Computed values

Calculations on CeNiPb (F-43m) with DFT (r2SCAN) yield a magnetization M of 0.00 Bohr magnetons per atom.
With DFT (r2SCAN), we obtain for Cs2MnWN4 (Cm) (remark: the magnetic order is undecided) a magnetization M of 0.00 Bohr magnetons per atom.